DFT results

DFT (PBEsol) predicts that the point defect Si_In (site 7 of 7) in As4In7P2Sb in Cm, #8 (1 in 21) (remark: doubtful) has an energy of substitution of 0.95 eV.